La₄SnCBi [Cmcm] by DFT-r2SCAN → intraband plasma frequency 1.84 eV, RMS Fermi velocity 2.88 ×10⁵ m/s, interconnect figure of merit ρλ 44.5 ×10⁻¹⁶ Ω m², ħω_p,min 1.28 eV, largest principal value of ω_p 2.20 eV, ρλ product along the best axis 31.0 ×10⁻¹⁶ Ω m²
SrLa₂InN [P4/mmm] by r2SCAN+rVV10 → intraband plasma frequency 2.01 eV, RMS Fermi velocity 2.99 ×10⁵ m/s, interconnect figure of merit ρλ 38.1 ×10⁻¹⁶ Ω m², ħω_p,min 2.01 eV, largest principal value of ω_p 2.03 eV, ρλ product along the best axis 36.7 ×10⁻¹⁶ Ω m²
LiCeSbO [P4/nmm] by DFT-r2SCAN → intraband plasma frequency 2.38 eV, RMS Fermi velocity 2.64 ×10⁵ m/s, interconnect figure of merit ρλ 28.6 ×10⁻¹⁶ Ω m², ħω_p,min 0.56 eV, largest principal value of ω_p 2.88 eV, ρλ product along the best axis 19.5 ×10⁻¹⁶ Ω m²
Ba₃Pd₄In₇ [C2/m] by DFT-r2SCAN → intraband plasma frequency 3.14 eV, RMS Fermi velocity 4.67 ×10⁵ m/s, interconnect figure of merit ρλ 25.5 ×10⁻¹⁶ Ω m², ħω_p,min 2.34 eV, largest principal value of ω_p 4.08 eV, ρλ product along the best axis 15.5 ×10⁻¹⁶ Ω m²
Sc₂W₄Al₃C₃ i-MAX phase [C2/c] by DFT-r2SCAN → intraband plasma frequency 2.17 eV, RMS Fermi velocity 2.19 ×10⁵ m/s, interconnect figure of merit ρλ 24.6 ×10⁻¹⁶ Ω m², ħω_p,min 2.03 eV, largest principal value of ω_p 2.31 eV, ρλ product along the best axis 21.6 ×10⁻¹⁶ Ω m²
YMg8Ni4 [I4/mmm] by DFT-r2SCAN → intraband plasma frequency 3.78 eV, RMS Fermi velocity 4.29 ×10⁵ m/s, interconnect figure of merit ρλ 15.9 ×10⁻¹⁶ Ω m², ħω_p,min 3.29 eV, largest principal value of ω_p 4.01 eV, ρλ product along the best axis 14.6 ×10⁻¹⁶ Ω m²
ScAlSi2 [I-4m2] by DFT-r2SCAN → intraband plasma frequency 4.16 eV, RMS Fermi velocity 5.19 ×10⁵ m/s, interconnect figure of merit ρλ 16.4 ×10⁻¹⁶ Ω m², ħω_p,min 3.91 eV, largest principal value of ω_p 4.61 eV, ρλ product along the best axis 12.2 ×10⁻¹⁶ Ω m²
Sr₂TiPt₄Sn₃ [P4̄m2] by DFT-r2SCAN → intraband plasma frequency 2.80 eV, RMS Fermi velocity 3.85 ×10⁵ m/s, interconnect figure of merit ρλ 27.7 ×10⁻¹⁶ Ω m², ħω_p,min 1.01 eV, largest principal value of ω_p 3.35 eV, ρλ product along the best axis 19.7 ×10⁻¹⁶ Ω m²
V2FeGe [Ama2] by DFT-r2SCAN → intraband plasma frequency 1.87 eV, RMS Fermi velocity 1.74 ×10⁵ m/s, interconnect figure of merit ρλ 27.0 ×10⁻¹⁶ Ω m², ħω_p,min 1.49 eV, largest principal value of ω_p 2.15 eV, ρλ product along the best axis 21.7 ×10⁻¹⁶ Ω m²
PtCu₇Zn₄ [P1̄] by DFT-r2SCAN → intraband plasma frequency 6.94 eV, RMS Fermi velocity 8.72 ×10⁵ m/s, interconnect figure of merit ρλ 9.33 ×10⁻¹⁶ Ω m², ħω_p,min 6.48 eV, largest principal value of ω_p 7.39 eV, ρλ product along the best axis 8.46 ×10⁻¹⁶ Ω m²
Cr₄InGeN₂ [P6̄m2] by DFT-r2SCAN → intraband plasma frequency 2.58 eV, RMS Fermi velocity 2.81 ×10⁵ m/s, interconnect figure of merit ρλ 25.2 ×10⁻¹⁶ Ω m², ħω_p,min 0.91 eV, largest principal value of ω_p 3.09 eV, ρλ product along the best axis 18.0 ×10⁻¹⁶ Ω m²
Sc2ZrCo2 [C2/c] by DFT-r2SCAN → intraband plasma frequency 2.48 eV, RMS Fermi velocity 2.31 ×10⁵ m/s, interconnect figure of merit ρλ 19.6 ×10⁻¹⁶ Ω m², ħω_p,min 2.16 eV, largest principal value of ω_p 2.95 eV, ρλ product along the best axis 14.5 ×10⁻¹⁶ Ω m²